Calculated properties

| Compound | System | Functional | Remark | Mo-N bond length (3 nearest N atoms) [Å] | k_stretch(Mo–N) for the 3 nearest N atoms [eV/Å²] | Mo–N distance (4th nearest N atom) [Å] | Spring constant along the line from molybdenum to the 4th closest nitrogen atom [eV/Å²] |
|---|---|---|---|---|---|---|---|
| gallium(III) nitride | Mo-for-Ga substitution (Mo_Ga), q = +1, 2 unpaired spins | HSE06 | from a small supercell, whose images affect the defect strongly | 1.97 | 12.1 | 2.02 | 10.2 |